Computed values

When Sn substituting for Ga in Hf4FeGa (No. 124) (1/4 substitution) is calculated with r2SCAN, the density of states within about 0.4 eV of the Fermi energy is 0.934 states/eV per atom.
We ran PBEsol on Sc2Co3Ge (No. 194) and found that its density of states within about 0.4 eV of the Fermi energy is 1.090 states/eV per atom.